DFT results

| crystal | system | theory | remark | result |
|---|---|---|---|---|
| Hf(NH2)CpCl adsorbed on Hf/N-terminated HfN(100) | - | RPBE//rev-vdW-DF2 | the same calculation in rev-vdW-DF2 missed its lab check | ΔE_form, energy zero set by solid Hf and CH4, HCl, NH3 and H2 gases 2.58 eV |
| NH2 on Br-precovered Mo(321) (6.3 Br/nm²) | surface cell area 1.11 nm² | r2SCAN+rVV10//rev-vdW-DF2 | the same calculation in rev-vdW-DF2 missed its lab check on clean surfaces | ΔEf [NH3(g)/H2(g) reference] -1.30 eV; shift in adsorption energy vs. the clean surface (positive if weaker) 0.57 eV |
| COOH on F-precovered Ir(211) (12.8 F/nm²) | surface cell area 1.09 nm² | optB88-vdW//rev-vdW-DF2 | the same calculation in rev-vdW-DF2 missed its lab check on clean surfaces | formation energy taking H2O(g), CH4(g) and H2(g) as reference states 1.03 eV; shift in adsorption energy vs. the clean surface (positive if weaker) 0.48 eV |
| AlH(CH3) adsorbed on (110)-oriented, Al/Co-terminated CoAl after prior adsorption of 6.6 CH3 per nm² | surface cell area 0.91 nm² | rev-vdW-DF2 | this method missed its lab check on clean surfaces; the layer rearranges into a higher form than its reference, and a lower one may exist | formation energy using bulk aluminum and the gas-phase CH4 molecule as references -0.76 eV; shift in adsorption energy vs. the clean surface (positive if weaker) 0.78 eV |
| near-interfacial C atom occupying one Si site in a stack of SiO2 on the polar planes of 4H-SiC | 2.3 Å into the amorphous SiO2 from interface 2, the C face, (000-1), of 4H-SiC against SiO2, at a site bonded to 4 O, Fermi level at the VBM of 4H-SiC, against graphite and Si | HISS | one site in one model; includes a wider rearrangement of the stack; not checked against measurements | formation energy for a defect charge of 0 7.66 eV |
| AlCl3F adsorbed on the Al/Ru-terminated RuAl(110) surface | - | r2SCAN+rVV10//rev-vdW-DF2 | the same calculation in rev-vdW-DF2 missed its lab check; the slab's lower magnetic state isn't used | formation energy relative to Al(s), HCl(g), HF(g) and H2(g) -6.88 eV |
| SiFN(CH3)2 adsorbed on Mo/Si-terminated tetragonal MoSi2(110) | - | optB88-vdW//rev-vdW-DF2 | the same calculation in rev-vdW-DF2 missed its lab check | formation energy referenced to gas-phase CH4, NH3, SiH4, HF and H2 -1.12 eV |
| NH2NH on Rh(111) in the presence of preadsorbed EtCp (1.9 ligands/nm²) | surface cell area 1.57 nm² | r2SCAN+rVV10//rev-vdW-DF2 | the same calculation in rev-vdW-DF2 missed its lab check on clean surfaces; the slab's lower magnetic state isn't used | ΔEf [NH3(g)/H2(g) reference] 1.03 eV |